1. unsupported (101) nanosheet comprising 5 cationic layers of t-Hf$_{0.5}$Zr$_{0.5}$O$_2$ (P42/nmc), indexed on a 3.6 × 3.6 × 5.2 Å cell, Hf and Zr in alternate planes, with 1 × (3 O replaced by 2 N) on each face per 45 Å² cell: r2SCAN+rVV10 (remark: not checked against measurements; it may have no barrier to the lower form; only metastable; the k-mesh can miss a band edge) EA (higher-vacuum-level surface) 2.59 eV, depth of the conduction band minimum below the lower of the two surface vacuum levels 2.24 eV
2. freestanding (111)-oriented HfO$_2$ thin film 3 cation layers thick, cut from the ferroelectric orthorhombic Pca2_1 phase, polar axis c, with 4 × (O replaced by 2 F) on each face per 45 Å² cell: r2SCAN+rVV10 (remark: not checked against measurements; it may have no barrier to the lower form; only metastable; the k-mesh can miss a band edge) E$_{ea}$ relative to the bulk conduction-band edge (positively polarised face) 4.39 eV, electron affinity E$_{vac}$ − E$_C$ (bulk E$_C$, surface with negative bound polarization charge) 5.03 eV
3. substrate-free brookite-type TiO$_2$ film ((111) orientation, 4 cation layers), indexed on a 9.2 × 5.4 × 5.1 Å cell, with 7 H2O taken up on each face per 74 Å² cell: one-shot HSE06 on r2SCAN+rVV10 orbitals and geometries (remark: not checked against measurements; some molecules are loosely bound and turn easily; sensitive to the arrangement of H; one-shot gaps come out too wide in this compound; the k-mesh can miss a band edge) χ (mean of both faces) 3.31 eV, calculated energy band gap (counting any surface states) 4.40 eV